Calculated properties

| formula | space group | case | theory | remark | surface energy σ [J/m^2] |
|---|---|---|---|---|---|
| marcasite-type FeSe2 | Pnnm | (100) surface, 7.1 Å film | MACE-MPA-0 (machine-learned potential) | - | 1.2 |
| AlPt3(1 0 1) | I4/mcm | 4.5-Å-thick slab | GGA-PBE | doubtful: it includes the strain energy of another functional's geometry | 1.7 |
| eta-Sn4Au(0 0 1) | Ccce | 13.1-Å-thick slab | r²SCAN+rVV10 | doubtful: it includes the strain energy of another functional's geometry | 0.7 |
| Zn2SeS | P3m1 | (11-20) surface, 9.7 Å film | PET-MAD-S 1.6 (machine-learned potential) | - | 0.4 |
| Mn3FeTe4 | P-3m1 | (10-10) surface, 10.6 Å film | optB88-vdW | doubtful: it includes the strain energy of another functional's geometry | 0.6 |
| Fe2Ni3 | C2/m | (100) surface, 10.8 Å film | GGA-PBEsol | doubtful: it includes the strain energy of another functional's geometry | 3.0 |
| α-cristobalite-like CO2 | P41212 | (100) surface, 8.1 Å film | LDA | doubtful: it includes the strain energy of another functional's geometry | 0.5 |
| hafnium titanate(1 0 0) | I-4m2 | 5.9-Å-thick slab | GGA-PBE | - | 0.7 |